| Crystal | Case | Method | Remark | r2SCAN E_act for surface dissociation of H2 (gas-phase initial state) [eV] | Final-state energy for H2 dissociation onto adjacent sites (r2SCAN) [eV] | Energy of the H2 dissociation transition state with the r2SCAN functional [eV] |
|---|---|---|---|---|---|---|
| B3 beryllium telluride | (110) facet | r2SCAN | on (110), next to Be and Te | 1.131 | 0.99 | 1.13 |